According to a mean-field microkinetic model on r2SCAN+rVV10//rev-vdW-DF2 (worse than guessing on published processes), thermal ALD of Rh on Rh(211) using Rh(acac)(CO)₂ and CH₃OH (doses: 10 Pa for 2 s then 100 Pa for 10 s, with 5 s purges, acac: acetylacetonate) (remark: this model missed its lab check; every site acts as a step edge in the model; the precursor already loosens a ligand as it lands; the model has no sink for the precursor's carbon, so any that stays limits growth; saturation is unsure, as dense layers rebuild the surface; the slab's lower magnetic state isn't used; no growth of Rh, with solid C favoured; that may be false, as this functional puts deposition too far uphill) has a net Rh growth per cycle at 200 °C of 0.00 atoms/nm², a net Rh growth per cycle at 300 °C of 0.00 atoms/nm² and a net Rh growth per cycle at 400 °C of 0.00 atoms/nm².